| Crystal | Space group | Theory | Electron band mass [m_e] |
|---|---|---|---|
| AgAlS4Sn | I-4, no. 82 | r²SCAN | 0.31 |